DFT results

* Mg4InSb (11-20) (R-3m, #166), 4.8 Å film: DFT (PBEsol) average distance from each atom to its closest neighbor 2.817 Å, distance between the top and bottom atomic planes of the slab 2.819 Å, separation of the closest pair of atoms 2.761 Å
* La4N2Se3 (100) (Pnnm, #58), 14.4 Å film: HSEsol electron affinity (EA) 2.48 eV
* YFe2Si2 (100) (I4/mmm, #139), 3.9 Å film: DFT (PBE) (remark: doubtful) electronic DOS in a window of about ±0.2 eV centered on the Fermi energy 1.387 states/eV per atom
* Mg2Cu2SnSb (Pmn2_1, #31): DFT (r2SCAN) calculated band gap Eg 0.00 eV
* rock-salt EuO (110), 3.5 Å film: DFT (PBEsol) net spin moment 3.47 μ_B/atom
* Zr2CN (P4/nmm, #129): DFT (PBEsol) electronic DOS in a window of about ±0.4 eV centered on the Fermi energy 0.202 states/eV per atom
* MoW3Te8 (Pm, #6), arsenic at the tellurium position (site 1 of 8), 12.5% As: DFT (LDA) electronic DOS in a window of about ±0.4 eV centered on the Fermi energy 0.329 states/eV per atom
* rock-salt SnSe (001) (Fm-3m, #225), 9.1 Å film: PET-OMat-S (machine-learned potential) specific surface energy 0.18 J m-2